TASK on r2SCAN geometries gives InN (P63mc) with Ge on 1.39% of the In sites (4.5×10²⁰ cm⁻³) (periodic array of neutral dopants, at the undoped r2SCAN lattice, no spin-orbit coupling) (remark: not checked against measurements) a Fermi level relative to the conduction band minimum of 1.177 eV. r2SCAN+rVV10//rev-vdW-DF2 gives CH₃CHNCH₃ on Co/Si-terminated CoSi₂(110) (remark: the same calculation in rev-vdW-DF2 missed its lab check) a binding energy to the surface (negative if bound) of -1.87 eV and a formation energy E_f with respect to gaseous CH₄, NH₃ and H₂ of 2.04 eV. DFT (r2SCAN) predicts that an In atom (bonded to 6 O; 2.55 Å from the defect) at interstitial H (charge +1; as a hydroxyl; nearest metals In at 2.6 Å, In at 2.7 Å, In at 2.7 Å, Zn at 2.9 Å and Ga at 2.9 Å) in non-crystalline In–Ga–Zn oxide with [In]:[Ga]:[Zn] = 5:1:6 (remark: not checked against measurements; a learned potential made the glass; includes a lasting rearrangement of the glass; without the cell's charged background, about 0.2 eV higher per unit of positive charge; with the core hole its sign may differ) has an initial-state In 1s core-level binding energy shift relative to the In average in the defect-free film of 0.43 eV and an In 1s BE shift (initial state only, same atom, defective minus pristine) of 0.41 eV. RPBE predicts that manganese at the coincidence-lattice interface of rhodium (111) with the nitrogen-terminated (111) face of TiN (one solute atom per 1.00 nm², matched at 16:13 surface cells, rotated by 13.9°, TiN strained by -0.4% and -0.4%) (remark: the same calculation in r2SCAN missed its lab check; an idealized interface, with no sites tried inside the TiN) has a free-surface minus interface segregation energy per solute atom (Rice-Wang, negative = embrittling), with the solute on the TiN fracture surface of 0.20 eV. HSE06 on r2SCAN geometries gives an In atom (bonded to 4 O; to 5 O without the defect; 2.02 Å from the defect) at an O vacancy (charge 0; the missing O was bonded to 2 In and 2 Zn; nearest metals Zn at 1.6 Å, Zn at 1.7 Å, In at 2.0 Å, In at 2.3 Å and Ga at 3.3 Å) in amorphous In-Ga-Zn oxide (In:Ga:Zn = 5:1:3) (remark: such values missed their lab check, which had only other elements; a learned potential made the glass; the structure isn't a minimum in HSE06) a ¹¹⁵In quadrupolar coupling constant C_Q of 209 MHz. r2SCAN-D4/SMD//B3LYP-D4 gives Ge–Si bond cleavage in Ge(SiH₃)(OH)F-SiH₃ (a cluster model of SiGe) by OH⁻ in aqueous solution (3 further explicit waters, etchant at 1 mol/L, associative path) (remark: this method missed its lab check) a Gibbs free energy change from the separated reactants to the product complex at 25 °C of -46.6 kJ mol⁻¹. RPBE//rev-vdW-DF2 gives the reaction Ru(cymene)(tmm)* → Ru(cyclo[C(CH(CH3)2)CHCHC(CH2)CHCH])(tmm)* + H* on Ru(0001) precovered with 1.9 tmm per nm² (1.59 nm² cell, cymene: p-cymene, tmm: trimethylenemethane) (remark: the barrier may be too high, as the path starts above the reactants' lowest state; any barrier to entering the layer is left out) an ETS − E(gas-phase reactant) of 3.44 eV. optB86b-vdW on r2SCAN geometries predicts that Rh migration by the vacancy mechanism in ZrN (Fm-3m) (on Zr's site, paired with a vacancy of Zr) (remark: not checked against measurements) has a solute–vacancy binding energy (positive = attractive) of -0.01 eV. hybrid DFT (HSE06) gives defect complex V_O + 2 H near the heterointerface of an amorphous HfO₂ film on amorphous SiO₂ (2.7 Å into the amorphous HfO2 from interface 1) (remark: one site in one model; includes a wider rearrangement of the stack; a lower structure may be missing; the passivant doesn't stay bonded at the defect; not checked against measurements) a total energy gain from adding 2 free H atoms, with the Fermi level at the top of the valence band of amorphous HfO₂ of 10.06 eV. HSE06 on r2SCAN geometries gives an In atom (bonded to 5 O; 3.92 Å from the defect) at interstitial H (charge -1; as H on metal; nearest metals In at 1.9 Å, In at 2.0 Å, In at 2.2 Å, In at 3.0 Å and Zn at 3.3 Å) in a-InZnO (In:Zn = 2:1) (remark: such values missed their lab check, which had only other elements; a learned potential made the glass; usually not the lowest form at this charge; includes a lasting rearrangement of the glass) a ¹¹⁵In quadrupolar coupling constant C_Q of 193 MHz. DFT (r2SCAN) predicts that a Zn atom (bonded to 3 O; 3.61 Å from the defect) at an O vacancy with one H 4.3 Å away (charge +1; as H on metal; the missing O was bonded to 2 In and 1 Ga; the metals nearest to the vacant site are Ga at 1.9 Å, In at 2.4 Å, In at 2.9 Å, Zn at 3.3 Å and Zn at 4.0 Å) in underdense amorphous InGaZnO₄ of density 4.75 g/cm³ (remark: not checked against measurements; a learned potential made the glass; without the cell's charged background, about 0.2 eV higher per unit of positive charge; with the core hole its sign may differ) has an initial-state Zn 1s core-level binding energy shift relative to the Zn average in the defect-free film of 0.56 eV and a Zn 1s BE shift (initial state only, same atom, defective minus pristine) of -0.01 eV. harmonic transition-state theory on r2SCAN+rVV10//rev-vdW-DF2 gives Al(C₂H₅)F(ads) → Al(C₂H₅)(ads) + F(ads) on Al-terminated D023-ZrAl₃(110) (remark: the same calculation in rev-vdW-DF2 missed its lab check on barriers) a log10 of the rate constant of the forward reaction in s⁻¹ at 200 °C of 8.0, a log10 of the rate constant of the forward reaction in s⁻¹ at 300 °C of 8.9, a log10 of the rate constant of the forward reaction in s⁻¹ at 400 °C of 9.6 and a 300 °C reverse rate constant per site at unit coverages, log10(k/s⁻¹) of 9.5. r2SCAN-D4//ωB97X-D3(BJ) predicts that gaseous VH(OEt)3⁻ (triplet, anion of: triethoxohydridovanadium) (remark: the singlet is spin-contaminated, so the true gap is probably about twice this) has a triplet-to-singlet electronic energy change of 0.56 eV. transition-state theory on HSE06-D3(BJ)//r2SCAN+rVV10 gives the etch step Br2(g) → Br (on a further Ge) + Br (on the site's own Ge), with the surface's Ge-Ge and Ge-Ge (the named bond) parted (the first reaction of Br2 near the Ge-Ge back bond of (*Ge)2GeBr2; once the site has reacted with 1 HBr) on Ge(111) capped by a monolayer of H, one on each topmost Ge (1.25 nm² cell) (remark: r2SCAN+rVV10 missed its lab check on barriers; a lower path may exist; another bond may react more easily) a log10 of the reaction rate per free site (s⁻¹) from the gas at 1 Torr and 25 °C of -5.1, a log10 of the reaction rate per free site (s⁻¹) from the gas at 1 Torr and 250 °C of -1.9, a log10 of the reaction rate per free site (s⁻¹) from the gas at 1 Torr and 600 °C of 0.0, a log10 of the surface reaction rate constant in s⁻¹ at 25 °C, from the adsorbed state of -2.7, a log10 of the surface reaction rate constant in s⁻¹ at 250 °C, from the adsorbed state of 4.0 and a log10 of the surface reaction rate constant in s⁻¹ at 600 °C, from the adsorbed state of 7.5. r2SCAN+rVV10 on rev-vdW-DF2 geometries gives an ordered monolayer of the sulfonic acid C6H6O3S (R-SO3H → RSO3* + ½ H2, R = phenyl) on pristine (111) facet of Au (4.58 molecules per nm², 2 per cell) (remark: this kind of calculation missed its lab check; such changes were mostly too negative; without the herringbone reconstruction) a WF shift vs. uncoated substrate of -1.52 eV. BEEF-vdW on rev-vdW-DF2 geometries gives an ordered monolayer of the sulfonic acid C18H38O3S (R-SO3H → RSO3* + H*, R = octadecyl, H* on a surface anion) on uncoated rutile-phase GeO₂(110) (2.8 molecules per nm², 1 per cell) (remark: this kind of calculation missed its lab check; sensitive to the slab's thickness; such changes were mostly too negative) a change in work function after coating, taken as the vacuum-level step with band bending neglected of -1.85 eV. DFT-PBEsol predicts that the band of the rock of CH3 bonded to C (mixed with the Si-O stretch of O bonded to Mo and Si; Mo-O stretch of O bonded to Mo and Si; the lower in wavenumber of 2 such; one mode per cell) at the reacting site after the step O-MoCl4* + AlEt3 → O-MoEtCl3* + AlEt2Cl (earlier: MoCl5 binds at O-H and loses Cl as HCl) on α-cristobalite SiO₂(101) surface with 4.9 single silanol groups per nm² (1.6 nm² cell) (remark: such values missed their lab check in r2SCAN+rVV10; another conformer than in r2SCAN+rVV10; the product may have lower forms) has a ν̃_harm of 897 1/cm. rev-vdW-DF2 gives substitutional Zr at the Co site 2.1 Å below the Al/Co-terminated CoAl(110) surface a z(Zr) − z(top atoms of clean surface) of -1.64 Å, an off-site displacement of Zr of 0.50 Å, a distance between Zr and the closest Co atom of 2.44 Å, a distance between Zr and the closest Al atom of 2.66 Å, a Bader charge on Zr of 0.89 e and a max. host atom displacement of 0.64 Å. ωB97X-D3(BJ) gives the WOClF₃···TiCl₃F product complex formed by gas-phase ligand exchange between WOF₄ and TiCl₄ (singlet) a scissile W–F bond distance of 2.31 Å, a W-F Mayer bond order (bond broken by the reaction) of 0.18, a scissile Ti–Cl bond distance of 3.87 Å, a Ti-Cl Mayer bond order (bond broken by the reaction) of 0.00, a W–Cl distance (bond formed in the reaction) of 2.27 Å and a Mayer bond order (MBO) of the W–Cl bond created during the reaction of 1.16. ωB97M-V/SMD//B3LYP-D4 with 12 explicit outer waters predicts that [Sn(C₂H₃N₃)(H₂O)₃]²⁺ + C₂H₃N₃ = [Sn(C₂H₃N₃)₂(H₂O)₃]²⁺ (aqueous) (ligand, in any protonation state: 1,2,4-triazole) (remark: this method missed its lab check; the method's mean absolute error on like measurements is 2.5 log units) has a log10 K_assoc at T = 25 °C of -1.0 and a ΔG°_rxn(25 °C) of 6.0 kJ mol⁻¹. DFT (r2SCAN) gives an In atom (bonded to 6 O; 3.84 Å from the defect) at interstitial H (charge -1; as a hydroxyl; nearest metals In at 2.6 Å, In at 2.8 Å, In at 2.8 Å, In at 2.8 Å and Ga at 2.8 Å) in amorphous In-Ga oxide (In:Ga = 2:1) (remark: not checked against measurements; a learned potential made the glass; metals trap two of the electrons, and in HSE06 such forms are almost never as stable as charge +1; includes a lasting rearrangement of the glass; without the cell's charged background, about 0.2 eV higher per unit of positive charge; with the core hole its sign may differ) an initial-state In 1s core-level binding energy shift relative to the In average in the defect-free film of -0.25 eV and an In 1s BE shift (initial state only, same atom, defective minus pristine) of -0.20 eV. LAK on r2SCAN geometries gives a Zn atom (bonded to 4 O at 1.89 to 2.03 Å) (the lower in coupling of 2 such) in a-InZnO (In:Zn = 1:2) (defect-free, quenched sample 7) (remark: such values missed their lab check; a learned potential made the glass) a ⁶⁷Zn C_Q of -17.7 MHz. r2SCAN+rVV10 predicts that fluorinated anatase TiO₂(001) with 4.7 terminal F per nm², after replacement of 3.1 O per nm² by 2 F each (1.28 nm² cell) (remark: a rebuilt layer, which a real surface needn't reach; from a provisional projection) has an average ICOHP of the F-Ti bonds for added F coordinated to 2 Ti of -3.30 eV and an avg. F-Ti bond order from ICOBI, added F on 2 Ti of 0.39. rev-vdW-DF2 gives Cu(CH3CH(CH3)NC(CH3)NC(CH3)CH3) adsorbed on Al/Cu-terminated θ-CuAl2(101) a minimum bond length from adsorbed-species copper to surface aluminum of 2.42 Å, a nearest-neighbor distance from adsorbate Cu to surface Cu of 2.58 Å, a minimum bond length from adsorbed-species carbon to surface aluminum of 2.07 Å, a minimum bond length from adsorbed-species nitrogen to surface aluminum of 1.94 Å, a longest C-C bond length in the adsorbate of 1.54 Å and a d_max(C-N) within the adsorbate of 1.50 Å. HSE06 ΔSCF on r2SCAN+rVV10 geometries gives a Ru atom (in a molecule with no bond to the surface; bonded to 7 C) of intact adsorbed tricarbonyl(1,3-cyclohexadiene)ruthenium on hydroxylated α-Al2O3(0001), with 15.3 bridging OH per nm² (coverage 0.73 per nm²) (remark: not checked against measurements; less sure for a transition metal in a compound) a core-level Ru 3d5/2 binding-energy shift (relative to Ru bonded to 7 C in gaseous Ru(chd)(CO)3) of -0.85 eV. r2SCAN+rVV10 predicts that one Hf atom on suspended single-layer 1T-TiS₂ with a closest-spaced pair of V_S, one per face (at the transition state for passing through) has a distance from the sheet's mid-plane of 1.78 Å, a Bader charge of Hf of 1.66 e, a shortest Hf-S distance of 2.32 Å, a shortest Hf-Ti distance of 2.70 Å and an energy penalty for distorting the sheet of 1.38 eV. PBE0-D3(BJ)/SMD//B3LYP-D4 predicts that hydrolytic cleavage of the zinc–tellurium bond of the ZnTe model compound Zn(OH)(H₂O)₂-TeH by H2O in an aqueous medium (3 further explicit waters, in pure water, hydrolysis) (remark: this method missed its lab check; the vibrations don't confirm a saddle; includes the metal's uptake of water; the metal may hold too few waters) has a Gibbs energy of activation Δ‡G from separated reactants (zinc–tellurium bond cleavage, T = 25 °C) of 36.0 kJ mol⁻¹. RPBE//rev-vdW-DF2 predicts that the splitting of H₂* into 2 H* on RhAl(110) terminated by both Al and Rh, with H precoverage of 13.8 per nm² (1.01 nm² cell) (remark: getting through the layer probably has a higher barrier) has an ETS − EIS, with the adsorbed reactant as initial state of 0.30 eV, an activation barrier for the back reaction starting from separately adsorbed products of 0.17 eV and an ETS − E(gas-phase reactant) of 0.31 eV. optB88-vdW on rev-vdW-DF2 geometries predicts that an ordered monolayer of the carboxylic acid C19H38O2 (R-COOH → RCOO* + H*, R = octadecyl, H* on a surface anion) on uncoated rutile-phase SnO₂(110) (3.11 molecules per nm², 2 per cell) (remark: this kind of calculation missed its lab check; sensitive to the slab's thickness; such changes were mostly too negative) has a change in work function after coating, taken as the vacuum-level step with band bending neglected of -1.73 eV. DFT (r2SCAN) predicts that Mo segregated at the Σ7 (321)[1̄11] symmetric tilt grain boundary in fcc Ir (one solute atom per 0.83 nm²) (remark: this method missed its lab check) has a segregation energy at the most stable site, relative to a substitutional site in bulk Ir (negative = favorable segregation) of -0.01 eV. HSE06 on r2SCAN geometries predicts that an In atom (neighbours O at 2.14, 2.15, 2.21, 2.26, 2.27 and 2.31 Å; nearest metal Ga at 3.21 Å; 4.72 Å from the defect) at an O vacancy holding one H (charge 0; as H on metal; the missing O was bonded to 3 In; nearest metals In at 2.0 Å, In at 2.1 Å, In at 2.1 Å, Ga at 3.5 Å and In at 3.8 Å) in non-crystalline In–Ga–Zn oxide with [In]:[Ga]:[Zn] = 3:1:1 (remark: a learned potential made the glass; it may ionize in a larger cell; this form is never the stable one in HSE06) has a l = 0 component of the spin population in the atom's PAW augmentation sphere of 0.004 electrons, an α minus β p-electron population in the atom's PAW sphere of 0.002 electrons and a d-orbital spin population in the atom's PAW sphere of 0.001 electrons. ωB97M-V//r2SCAN+rVV10 gives CF4 adsorbed on bare AlN(10-10) (coverage 1.08 per nm², intact) (remark: not checked against measurements) a ΔE_ads (negative means binding) of -0.38 eV.